Within DFT-PBEsol, AgInSnO4 (space group #82) is found to have an E_f of -1.03 eV atom⁻¹. Within r2SCAN+rVV10, BaPd (space group P63/mmc) is found to have an E_f of -0.57 eV atom⁻¹. Within DFT-r2SCAN, Hg3PbSe4 (space group P-43m) is found to have an E_f of -0.27 eV atom⁻¹. ordered Cd0.75Hg0.25S (space group #215) was studied in DFT-r2SCAN, where its E_f equals -0.67 eV atom⁻¹. Within r2SCAN+SOC, Ag2ZnTiS4 (space group #82) is found to have an E_f of -0.85 eV atom⁻¹. Within DFT-r2SCAN, Ta3WV4Ge4 (space group I4mm) is found to have an E_f of -0.31 eV atom⁻¹. YScO3 (space group #74) was studied in SevenNet-0 (machine-learned potential), where its E_f equals -3.52 eV atom⁻¹. Within DFT-PBEsol, YHfPdCu (space group #216) is found to have an E_f of -0.37 eV atom⁻¹. Nb2PtAu (space group P4/mmm) was studied in PET-OMat-S (machine-learned potential), where its E_f equals -0.35 eV atom⁻¹. Within DFT-HSE06, BaIrGe3 (space group I4mm) (remark: doubtful: it includes the strain energy of another functional's geometry) is found to have an E_f of -0.57 eV atom⁻¹. Within DFT-HSE06, Cu3BiTe4 (space group #139) is found to have an E_f of 0.05 eV atom⁻¹. Within DFT (LDA), Sn2SiGeSe6 (space group P21) (remark: doubtful: it includes the strain energy of another functional's geometry) is found to have an E_f of -0.34 eV atom⁻¹. Sc2N (space group R-3m) was studied in DFT-PBEsol, where its E_f equals -1.37 eV atom⁻¹. Within DFT-r2SCAN, Ti2VAu (space group #131) is found to have an E_f of -0.29 eV atom⁻¹. Within PBEsol+D3, Sn2Ge5C (space group #35) is found to have an E_f of 0.35 eV atom⁻¹. Within DFT-HSE06, Sr2Mg2SiGe (space group #26) is found to have an E_f of -0.51 eV atom⁻¹.